| crystal | case | theory | remark | energy barrier [eV] |
|---|---|---|---|---|
| clean GaN(0001) with N adatoms, strained by +1.5% in its plane | reaction 2 N (adatoms) → N2(g) (desorption of a group V dimer) at two adatoms in neighbouring hollows (bare N and bare N), not counting the cost of moving one adatom there from the 2×2 pattern, 1.08 nm² cell | HSE06-D3(BJ)//r2SCAN+rVV10 | not checked against measurements; a spin crossing wasn't calculated; its electronic state is in doubt | 3.23 |